DFT results

| Compound | Space group | Case | Functional | Remark | Result |
|---|---|---|---|---|---|
| monoclinic intermetallic Ba$_2$Mg$_6$In | C2/m, #12 | La$_{Ba}$ center, 1 in 8 | rev-vdW-DF2 | - | N(E) within ~0.4 eV of E$_F$ 0.663 states/eV per atom |
| monoclinic GeSi$_5$ | P2/c, #13 | (001) slab, 12.3 Å film, hydrogen-capped | r2SCAN | - | calculated band gap 1.35 eV |
| tetragonal VTe$_4$ (vanadium telluride) | P4/nbm, #125 | 2D sheet, 1 layer | r2SCAN | doubtful | spin polarisation near the Fermi level 30.92 % |
| tetragonal intermetallic Ti$_2$RuAu | P4/mmm, #123 | - | HSE06 | - | N(E) within ~0.4 eV of E$_F$ 0.686 states/eV per atom |
| Ga6AlSb7 | R3 | neutral Al-on-Ga antisite (site 2 of 2), 28-atom cell | PBEsol | - | calculated maximum gap around the Fermi energy 0.312 eV; calculated energy separation between the highest filled and lowest empty states 0.312 eV |
| orthorhombic intermetallic Ti$_6$TaIn$_5$ | Cmmm, #65 | (010) slab, 13.1 Å film | r²SCAN+D3(BJ) | - | N(E) within ~0.2 eV of E$_F$ 1.005 states/eV per atom |
| tetragonal W$_2$MnB$_2$ (tungsten manganese boride) | P4/mbm, #127 | Re$_{Mn}$ center, 1 in 6 | HSE12 | not the ground state | N(E) within ~0.4 eV of E$_F$ 0.255 states/eV per atom; spin polarisation near the Fermi level 17.13 %; cell spin magnetic moment 15.28 μB; maximum local spin moment 3.596 μB |
| MgGa6Al | P4/mmm | neutral Mg vacancy, 32-atom cell | PBEsol | - | N(E) within ~0.4 eV of E$_F$ 0.401 states/eV per atom |
| monoclinic Pd$_2$NiF$_8$ (palladium nickel fluoride) | C2/m, #12 | (100) slab, 4.5 Å film | r2SCAN | not the ground state; doubtful | magnetic moment per atom 0.20 μ_B/atom |
| BaIr2Sn2 | I4/mmm | (101) surface, 8.3 Å film | PBEsol | - | surface formation energy 1.02 J/m^2 |
| MnB4 | - | (010) film, about 11 Å thick, with Al for the outermost B | r2SCAN | doubtful | N(E) within ~0.2 eV of E$_F$ 0.231 states/eV per atom; spin polarisation near the Fermi level 41.35 %; maximum local spin moment 0.792 μB |
| trigonal BaSbAs | P3m1, #156 | (11$\bar{2}$0) slab, 14.4 Å film | PBEsol | - | work function φ 3.49 eV |
| tetragonal ordered SrMg$_{0.8}$Zn$_{0.2}$ | P4/mmm, #123 | (101) slab, 15.9 Å film | r2SCAN | - | work function φ 2.85 eV |
| rhombohedral YHfN$_2$ (yttrium hafnium nitride) | R$\bar{3}$m, #166 | (11$\bar{2}$0) slab, 6.5 Å film | SevenNet-0 (machine-learned potential) | - | surface formation energy 1.71 J/m^2 |
| tetragonal intermetallic Sc$_4$ZrRu$_5$ | P4/mmm, #123 | - | r²SCAN+SOC | doubtful: it includes the strain energy of another functional's geometry | E$_f$ -0.63 eV/atom |
| tetragonal intermetallic BaMg$_2$PtAu | I4mm, #107 | (100) slab, 6.6 Å film | r²SCAN+D3(BJ) | doubtful | N(E) within ~0.2 eV of E$_F$ 0.283 states/eV per atom |
| epsilon-FeSi | P2$_1$3, #198 | Li$_{Si}$ center, 1 in 16 | r2SCAN | doubtful: the moment doesn't fit the electron count, so bands are partly filled on this k-mesh | cell spin magnetic moment 20.55 μB; maximum local spin moment 1.807 μB |
| triclinic Ba$_2$MnAs$_2$O$_8$ | P$\bar{1}$, #2 | Vac$_{O}$ (q = 0) center (site 2 of 4), 26-atom cell | vdW-DF-cx | - | calculated maximum gap around the Fermi energy 1.381 eV; calculated energy separation between the highest filled and lowest empty states 1.381 eV |
| ordered Sc$_2$In$_{0.5}$Al$_{0.5}$ | - | (11$\bar{2}$0) thin film, about 7 Å thick, with Ga for the outermost Al | HSE06 | - | calculated band gap 0.00 eV |
| Ti6CrGa5 | Immm | (001) surface, 12.0 Å film | r2SCAN | - | surface formation energy 1.63 J/m^2 |
| tetragonal ordered Ta$_{0.8}$Nb$_{0.2}$W | P4/mmm, #123 | - | PBEsol | - | N(E) within ~0.2 eV of E$_F$ 0.678 states/eV per atom; G$_{VRH}$ 80.89 GPa; aggregate Young's modulus Y (VRH) 220.0 GPa; elastic modulus C$_{11}$ 385.0 GPa; elastic modulus C$_{12}$ 195.8 GPa; elastic modulus C$_{13}$ 201.2 GPa |
| monoclinic Tl$_2$Cu$_2$HfS$_4$ (thallium copper hafnium sulfide) | C2/m, #12 | (010) slab, 7.4 Å film | LDA | - | calculated band gap 1.45 eV |
| tetragonal Hf$_4$VN$_4$ (hafnium vanadium nitride) | I4/m, #87 | - | r2SCAN | - | atomic volume 12.1 Å³ per atom |
| BaPd2Ag4 | I4/mmm | neutral Ba vacancy, 28-atom cell | r2SCAN | - | mean radial shift ⟨Δr⟩ of the defect's first neighbours (negative if inward) -0.080 Å; maximum displacement of a host atom from its unrelaxed position 0.398 Å |